Calculated properties

DD-PBE0 on HSE06 geometries run on diamond-cubic Ge (Fd-3m), Al-S pair (AlGe–SGe), at the measured lattice, charge 0, spin 1/2, about C3v symmetry, nucleus: Al with 1 S at 2.41 Å and 3 Ge at 2.46 Å, part of the defect, 3.95 Å from the atom with the most spin (remark: the cell is far too small for this state; sensitive to the k-mesh; the isotropic part lacks core polarization) finished: isotropic ²⁷Al hyperfine coupling a = 4.60 MHz, axial ²⁷Al hyperfine coupling b (A∥ = a + 2b) = 1.02 MHz
LAK with a full core hole on r2SCAN geometries run on a-In–Ga–Zn–O with cation ratio In:Ga:Zn = 5:1:6, O atom (neighbours Zn at 1.95 Å (which has 4 O), Zn at 2.18 Å (5 O), Zn at 2.21 Å (5 O), In at 2.29 Å (6 O)), defect-free, quenched sample 5, 1 eV broadening, energy scale calibrated to ZnO's measured peak (remark: such values missed their lab check; a learned potential made the glass) finished: onset of the O K-edge absorption (where the cross-section reaches 0.25 Mb) = 531.41 eV, centroid of the O K-edge absorption (over 528 to 548 eV) = 537.90 eV, peak energy of the O K-edge absorption (1st of 3 peaks) = 534.0 eV, peak energy of the O K-edge absorption (2nd of 3 peaks) = 537.2 eV, peak energy of the O K-edge absorption (3rd of 3 peaks) = 544.4 eV
RPBE + harmonic transition-state theory on rescaled r2SCAN geometries and vibrations run on TiN (Fm-3m), C diffusing interstitially, at rest C takes a site of N and pushes that atom out, under 1 bar each of CH4 and H2, as if the solution stayed dilute and no compound formed (remark: not checked against measurements; a lower path may have been missed) finished: log10 of the permeability in atoms/(m s) (100 °C) = -81.2, log10 of the permeability in atoms/(m s) (400 °C) = -32.6, log10 of the permeability in atoms/(m s) (800 °C) = -9.8
HSE06 at r2SCAN's lattice run on quartz-type GeO2, B on the Ge site (BGe), charge -1, C2 symmetry, local vibrational mode: the 3rd highest of 4, in a phonon gap (remark: its lab check passed, but had no case like this) finished: harmonic wavenumber = 793 cm-1
r2SCAN with HSE06 band edges run on ordered inverse spinel Zn2SnO4 (P4122), W on the Sn site (WSn) (remark: a further charge may be stable) finished: highest stable charge = 2 e, lowest stable charge = 0.00 e
r2SCAN + harmonic transition-state theory run on Mo3Si (Pm-3n), C migration by the interstitial mechanism, under 1 bar each of CH4 and H2, as if the solution stayed dilute and no compound formed (remark: not checked against measurements) finished: log10 of the permeability in atoms/(m s) (100 °C) = -38.3, log10 of the permeability in atoms/(m s) (400 °C) = -8.7, log10 of the permeability in atoms/(m s) (800 °C) = 5.2
rev-vdW-DF2 run on α-cristobalite SiO2(101) with 4.9 single silanols per nm², band of the symmetric Si-C stretch of CH3 bonded to Si (mixed with the symmetric Si-O stretch of O bonded to two Si; one mode per cell) at the reacting site before the step O-SiMe3* + AlCl3 → O-AlCl2* + SiMe3Cl (earlier: SiMe3(NMe2) binds at O-H and loses NMe2 as HNMe2), 1.6 nm² cell (remark: such values missed their lab check in r2SCAN+rVV10; less sure, as it couples to atoms that were held) finished: harmonic wavenumber = 579 cm-1
B3LYP-D4/C-PCM run on transition state in the aqueous cleavage of the Si-N bond of Si(CH3)3-NHSiH3 (a cluster model of SiCN) by HO2⁻ (keeping its O-O bond), 3 further explicit waters, etchant at 1 mol/L, direct path with no adduct; at this point: Si-O forms, Si-N breaks and H transfer finished: Si-N distance (bond to the leaving group) = 2.045 Å, magnitude of the imaginary frequency = 1075 cm-1, Si-O distance (forming bond) = 1.922 Å, angle between the forming bond and the bond to the leaving group = 171 degrees